Computed values

Q: What does DFT-LDA give for SnRe2S5Te [P3m1]?
A: The electronic DOS in a window of about ±0.2 eV centered on the Fermi energy is 0.629 states/eV per atom.

Task: estimate the r²SCAN result for BaVAsO6 [P312].
Answer: electron effective mass m* 1.10 m_0

Q: What does HSE give for Pt3Ir2PdNi6 [Pmm2] (remark: doubtful: the cell isn't fully relaxed)?
A: The mean atomic volume is 13 Å³/atom.

Task: estimate the PET-OMAD-S (machine-learned potential) result for In2ZrC [P63/mmc] (remark: doubtful: it relaxed to a cell whose proportions differ from the given one's by over 8%).
Answer: mean atomic volume 18 Å³/atom

Q: What does GGA-PBEsol give for Ag2HgZrS2Te2 [C2]?
A: The directionally averaged hole effective mass (harmonic mean) is 0.699 m_0.

Task: estimate the r²SCAN result for Na2Sc2As2O [I4/mmm].
Answer: a 4.297 Å, c lattice constant 15.12 Å, mass density 3.589 g/cc, mean NN distance 2.509 Å, shortest Sc–neighbor distance in the first coordination shell 2.148 Å and largest Sc–ligand distance in the first coordination shell 2.148 Å

Task: estimate the HSE result for TiV2NbO8 [P2/m].
Answer: magnetization M 0.2 μB per atom

Task: estimate the GGA-PBEsol result for Cs2SnClBr5 [I4mm].
Answer: VRH shear modulus G 6.22 GPa, VRH Young's modulus 15.72 GPa, single-crystal elastic constant C11 20.61 GPa, single-crystal elastic constant C12 4.72 GPa and single-crystal elastic constant C13 8.02 GPa